Simulation summary

tetragonal ordered Pd₂Ge₀.₅Si₀.₅ (P4/mmm, #123) was studied in PET-OMat-S (machine-learned potential), where its elastic constant C44 equals 46.37 GPa, its Poisson's ratio (Hill average) equals 0.368, its longitudinal speed of sound in a polycrystal equals 4.664 km/s, its transverse speed of sound in a polycrystal equals 2.132 km/s and its elastic Debye temperature equals 282.2 K.

rhombohedral Al₆GaSb₃As₄ (R3m, #160) was studied in SevenNet-l3i5 (machine-learned potential), where its elastic constant C44 equals 22.03 GPa, its Poisson's ratio (Hill average) equals 0.312, its Vickers hardness (empirical estimate) equals 3.676 GPa, its longitudinal speed of sound in a polycrystal equals 4.713 km/s, its transverse speed of sound in a polycrystal equals 2.464 km/s and its elastic Debye temperature equals 275.2 K.

tetragonal ordered BeSe₀.₄Te₀.₆ (I-4m2, #119) was studied in PET-OMat-S (machine-learned potential), where its elastic constant C44 equals 52.69 GPa, its Poisson's ratio (Hill average) equals 0.216, its longitudinal speed of sound in a polycrystal equals 4.999 km/s, its transverse speed of sound in a polycrystal equals 3.008 km/s and its elastic Debye temperature equals 361.7 K.

tetragonal SrCu₂S₂ (I4/mmm, #139) was studied in PET-MAD-S 1.6 (machine-learned potential), where its elastic constant C44 equals 22.51 GPa, its Poisson's ratio (Hill average) equals 0.300, its longitudinal speed of sound in a polycrystal equals 4.841 km/s, its transverse speed of sound in a polycrystal equals 2.590 km/s and its elastic Debye temperature equals 329.9 K.

SrPtCuZn (R3m) was studied in PET-OMAD-S (machine-learned potential), where its elastic constant C44 equals 13.66 GPa, its Poisson's ratio (Hill average) equals 0.315, its longitudinal speed of sound in a polycrystal equals 3.478 km/s, its transverse speed of sound in a polycrystal equals 1.808 km/s and its elastic Debye temperature equals 218.4 K.

In3Sn2 (P-3m1) was studied in MACE-MPA-0 (machine-learned potential), where its elastic constant C44 equals 13.22 GPa, its Poisson's ratio (Hill average) equals 0.385, its longitudinal speed of sound in a polycrystal equals 2.573 km/s, its transverse speed of sound in a polycrystal equals 1.113 km/s and its elastic Debye temperature equals 120.5 K.

cubic IrCd₂ (Fm-3m, #225) was studied in GGA-PBEsol, where its elastic constant C44 equals 24.62 GPa, its Drude plasma energy (mean over directions) equals 4.998 eV, its resistivity times mean free path, ρλ (mean over directions) equals 14.67 10⁻¹⁶ Ω m², its Poisson's ratio (Hill average) equals 0.394, its longitudinal speed of sound in a polycrystal equals 3.549 km/s and its transverse speed of sound in a polycrystal equals 1.483 km/s.

tetragonal ScZnAsO (P4/nmm, #129) was studied in PET-MAD-S 1.6 (machine-learned potential), where its elastic constant C44 equals 4.01 GPa and its Poisson's ratio (Hill average) equals 0.380.

tetragonal Sc₂HfTaO (P4/mmm, #123) was studied in CHGNet 0.3.0 (machine-learned potential), where its elastic constant C44 equals 33.73 GPa, its Poisson's ratio (Hill average) equals 0.355, its longitudinal speed of sound in a polycrystal equals 3.703 km/s, its transverse speed of sound in a polycrystal equals 1.757 km/s and its elastic Debye temperature equals 225.2 K.

hexagonal V₂RhC (P6₃/mmc, #194) was studied in MACE-MPA-0 (machine-learned potential), where its elastic constant C44 equals 60.35 GPa, its Poisson's ratio (Hill average) equals 0.323, its longitudinal speed of sound in a polycrystal equals 6.358 km/s, its transverse speed of sound in a polycrystal equals 3.252 km/s and its elastic Debye temperature equals 475.1 K.

rhombohedral SrBaNBr (R-3m, #166) was studied in PET-MAD-S 1.6+D3(BJ) (machine-learned potential), where its elastic constant C44 equals 29.88 GPa, its Poisson's ratio (Hill average) equals 0.246, its longitudinal speed of sound in a polycrystal equals 4.026 km/s, its transverse speed of sound in a polycrystal equals 2.335 km/s and its elastic Debye temperature equals 259.0 K.

tetragonal CrCo₈ (I4/mmm, #139) was studied in PET-OMat-S (machine-learned potential), where its elastic constant C44 equals 151.3 GPa, its Poisson's ratio (Hill average) equals 0.223, its longitudinal speed of sound in a polycrystal equals 5.799 km/s, its transverse speed of sound in a polycrystal equals 3.462 km/s and its elastic Debye temperature equals 514.7 K.

tetragonal Rh₂PtInB (P4/mmm, #123) was studied in GGA-PBEsol, where its elastic constant C44 equals 48.54 GPa, its Drude plasma energy (mean over directions) equals 1.584 eV, its Drude plasma energy (in the basal plane) equals 1.684 eV, its Drude plasma energy (along c) equals 1.364 eV, its resistivity times mean free path, ρλ (mean over directions) equals 71.73 10⁻¹⁶ Ω m² and its resistivity times mean free path, ρλ (in the basal plane) equals 63.47 10⁻¹⁶ Ω m².

cubic NbVW₂ (F-43m, #216) was studied in GGA-PBEsol, where its elastic constant C44 equals 57.78 GPa, its Drude plasma energy (mean over directions) equals 7.639 eV, its resistivity times mean free path, ρλ (mean over directions) equals 6.331 10⁻¹⁶ Ω m², its Poisson's ratio (Hill average) equals 0.366, its longitudinal speed of sound in a polycrystal equals 5.057 km/s and its transverse speed of sound in a polycrystal equals 2.322 km/s.

Within DFT-LDA, rhombohedral PbZnS₂ (R-3m, #166) is found to have an elastic constant C44 of 37.56 GPa, a Poisson's ratio (Hill average) of 0.344, a longitudinal speed of sound in a polycrystal of 4.133 km/s, a transverse speed of sound in a polycrystal of 2.016 km/s and an elastic Debye temperature of 249.7 K.

Within SevenNet-l3i5 (machine-learned potential), rhombohedral Mg₂InN (R-3m, #166) is found to have an elastic constant C44 of 9.88 GPa and a Poisson's ratio (Hill average) of 0.313.

CuV2O4 (Fd-3m) was studied in GGA-PBEsol (remark: not the ground state), where its elastic constant C44 equals 35.28 GPa, its largest spin moment on one atom equals 1.073 μB, its Poisson's ratio (Hill average) equals 0.401, its longitudinal speed of sound in a polycrystal equals 6.342 km/s, its transverse speed of sound in a polycrystal equals 2.583 km/s and its elastic Debye temperature equals 403.8 K.

Within PET-OMat-S (machine-learned potential), tetragonal Mg₆LaZr (P4/mmm, #123) is found to have an elastic constant C44 of 39.82 GPa, a Poisson's ratio (Hill average) of 0.242, a longitudinal speed of sound in a polycrystal of 4.836 km/s, a transverse speed of sound in a polycrystal of 2.823 km/s and an elastic Debye temperature of 323.0 K.

cubic HfIrCoAl (F-43m, #216) was studied in HSE, where its elastic constant C44 equals 118.8 GPa, its largest spin moment on one atom equals 1.589 μB, its Poisson's ratio (Hill average) equals 0.281, its longitudinal speed of sound in a polycrystal equals 5.011 km/s, its transverse speed of sound in a polycrystal equals 2.763 km/s and its elastic Debye temperature equals 371.8 K.

trigonal Sc₂MnCo₂Sn (P-3m1, #164) was studied in MACE-MPA-0 (machine-learned potential), where its elastic constant C44 equals 45.35 GPa, its Poisson's ratio (Hill average) equals 0.248, its longitudinal speed of sound in a polycrystal equals 4.954 km/s, its transverse speed of sound in a polycrystal equals 2.869 km/s and its elastic Debye temperature equals 379.5 K.

Within PET-OMAD-S (machine-learned potential), rhombohedral Ba₂Ag (R-3m, #166) is found to have an elastic constant C44 of 10.01 GPa, a Poisson's ratio (Hill average) of 0.258, a longitudinal speed of sound in a polycrystal of 1.990 km/s, a transverse speed of sound in a polycrystal of 1.137 km/s and an elastic Debye temperature of 103.3 K.

Cu2HfBr6 (R-3) was studied in GGA-PBEsol, where its elastic constant C44 equals 5.75 GPa, its Poisson's ratio (Hill average) equals 0.293, its longitudinal speed of sound in a polycrystal equals 2.326 km/s, its transverse speed of sound in a polycrystal equals 1.258 km/s and its elastic Debye temperature equals 140.6 K.

Hg7S2Se3Te2 (R3m) was studied in Stillinger-Weber (force field), where its elastic constant C44 equals 16.47 GPa, its Poisson's ratio (Hill average) equals 0.349, its longitudinal speed of sound in a polycrystal equals 3.010 km/s, its transverse speed of sound in a polycrystal equals 1.449 km/s and its elastic Debye temperature equals 158.5 K.

tetragonal Ti₂MoGa (P4/mmm, #123) was studied in PET-OMAD-S (machine-learned potential), where its elastic constant C44 equals 55.87 GPa, its Poisson's ratio (Hill average) equals 0.328, its longitudinal speed of sound in a polycrystal equals 5.481 km/s, its transverse speed of sound in a polycrystal equals 2.772 km/s and its elastic Debye temperature equals 372.7 K.

trigonal Ba₂Mg₂O₂SeTe (P3m1, #156) was studied in SevenNet-0 (machine-learned potential), where its elastic constant C44 equals 21.98 GPa, its Poisson's ratio (Hill average) equals 0.325, its longitudinal speed of sound in a polycrystal equals 4.125 km/s, its transverse speed of sound in a polycrystal equals 2.102 km/s and its elastic Debye temperature equals 234.8 K.

Within GFN1-xTB (tight binding), tetragonal Nb₈Hf (I4/mmm, #139) is found to have an elastic constant C44 of 41.97 GPa, a Poisson's ratio (Hill average) of 0.327, a longitudinal speed of sound in a polycrystal of 4.011 km/s, a transverse speed of sound in a polycrystal of 2.035 km/s and an elastic Debye temperature of 250.5 K.

Within PET-OMat-S (machine-learned potential), tetragonal ordered Cs₀.₅Na₀.₅ZnP (P4mm, #99) is found to have an elastic constant C44 of 6.82 GPa and a Poisson's ratio (Hill average) of 0.290.

tetragonal HfPtAg₂ (I4/mmm, #139) was studied in MACE-MPA-0 (machine-learned potential), where its elastic constant C44 equals 60.32 GPa, its Poisson's ratio (Hill average) equals 0.348, its longitudinal speed of sound in a polycrystal equals 3.980 km/s, its transverse speed of sound in a polycrystal equals 1.921 km/s and its elastic Debye temperature equals 248.0 K.

Within PET-OMat-S (machine-learned potential), trigonal YSc₂Al₃N₆ (P-3m1, #164) is found to have an elastic constant C44 of 137.0 GPa, a Poisson's ratio (Hill average) of 0.230, a longitudinal speed of sound in a polycrystal of 9.187 km/s, a transverse speed of sound in a polycrystal of 5.442 km/s and an elastic Debye temperature of 819.8 K.

trigonal ScPbIO₆ (P312, #149) was studied in MACE-MPA-0 (machine-learned potential), where its elastic constant C44 equals 34.29 GPa, its Poisson's ratio (Hill average) equals 0.302, its longitudinal speed of sound in a polycrystal equals 4.842 km/s, its transverse speed of sound in a polycrystal equals 2.579 km/s and its elastic Debye temperature equals 344.8 K.

tetragonal Cs₂MgPbS₄ (I-42m, #121) was studied in PET-OMAD-S (machine-learned potential), where its elastic constant C44 equals 9.60 GPa, its Poisson's ratio (Hill average) equals 0.257, its longitudinal speed of sound in a polycrystal equals 2.916 km/s, its transverse speed of sound in a polycrystal equals 1.667 km/s and its elastic Debye temperature equals 178.8 K.

Within MACE-MPA-0 (machine-learned potential), tetragonal MgTiZn (P4/nmm, #129) (remark: doubtful: it relaxed to a cell whose proportions differ from the given one's by over 8%) is found to have an elastic constant C44 of 53.23 GPa, a Poisson's ratio (Hill average) of 0.353, a longitudinal speed of sound in a polycrystal of 4.636 km/s, a transverse speed of sound in a polycrystal of 2.209 km/s and an elastic Debye temperature of 284.6 K.